{"compound": "corundum (aluminum(III) oxide)", "system": "iron atom occupying an aluminum lattice site, charge 0, spin 5/2, about C3 symmetry, nucleus: Al with 6 O at 1.86 to 1.97 Å, 2.71 Å from the atom with the most spin", "method": "r2SCAN on HSE06 geometries", "remark": "the isotropic part lacks core polarization", "a_iso(²⁷Al) [MHz]": -0.13, "axial part b of the aluminum-27 hyperfine interaction (A∥ = A_iso + 2b) [MHz]": 0.89}
{"compound": "aluminium nitride (AlN)", "system": "arsenic atom occupying an aluminum lattice site, charge -3, spin 1/2, about C1 symmetry, nucleus: Al with 4 N at 1.87 to 1.95 Å and 1 As at 2.52 Å, 2.52 Å from the atom with the most spin", "method": "HSE06 hybrid DFT", "remark": "this charge is never the stable one; the isotropic part lacks core polarization", "a_iso(²⁷Al) [MHz]": 25.9, "axial part b of the aluminum-27 hyperfine interaction (A∥ = A_iso + 2b) [MHz]": 8.76}